chalcopyrite cadmium tin arsenide in No. 122 was studied in HSE06, where its calculated band gap E_g equals 0.21 eV. Experiment gives CdSnAs2 (I-42d) a band gap of 0.26 eV (chalcopyrite, 298 K). Within r2SCAN, RaMgPH in No. 156 (biaxial ε_∥ = +0.5%, (0001) plane) is found to have a calculated smallest direct gap of 2.676 eV.